Simulation summary

Within HSE06, LiCr2F6 (Pc) is found to have a theoretical band gap of 2.60 eV.
Within HSE06, Ca4Al6WO16 (I-43m) is found to have a theoretical band gap of 5.54 eV.
half-Heusler NbIrGe (No. 216) was studied in HSE06, where its theoretical band gap equals 1.30 eV.
Within r²SCAN, Zr2RuAl3 (R-3m) is found to have a theoretical band gap of 0.00 eV.